DFT results

| Compound | Space group | System | Method | Remark | Formation energy E$_{f}$ [eV] |
|---|---|---|---|---|---|
| Ba$_{3}$CaIr$_{2}$O$_{9}$ | P$\bar{3}$m1 | neutral N interstitial, 30-atom supercell, referenced to the pure elements | LDA | doubtful: it includes the strain energy of another functional's geometry | 1.6 |